| Formula | System | Method | Substitution energy [eV] |
|---|---|---|---|
| M-yttrium orthoniobate | Bi-for-Nb substitution, 1 in 4 | PBEsol | 7.18 |